DFT results

Within r2SCAN meta-GGA, Mg4In5Sn2 (P2/m) is found to have an In-5s N(EF) per eV per In atom of 0.10, an In-5p N(EF) per eV per In atom of 0.36, a Sn-5s N(EF) per eV per Sn atom of 0.071 and a Sn-5p N(EF) per eV per Sn atom of 0.49.

Ca2FeIrO6 (P21/c) was studied in r²SCAN+U, where its effective mass of electrons equals 6.50 m0.